Li4PbO4 (Cmcm) by DFT (PBEsol) → CBM effective mass 0.47 m₀
rhombohedral scandium orthoaluminate (#155), +0.5% strain applied along the [0001] axis by DFT (PBEsol) → cell length a 5.058 Å, c-axis length 13.64 Å, crystal density 3.956 g/cm³, average nearest-neighbour interatomic distance 1.957 Å, shortest center-to-vertex distance in the Sc coordination polyhedron 2.010 Å, longest Sc bond length in the first coordination shell 2.195 Å [lab value: unstrained ScAlO3 (perovskite, Pnma): density 4.28 g/cm³]